DFT results

When ordered Cs₀.₅K₀.₅AsF₄ in C2 is calculated with r2SCAN, the mean distance from Cs to its 10 nearest neighbours is 3.188 Å and the mean distance from K to its 10 nearest neighbours is 3.003 Å.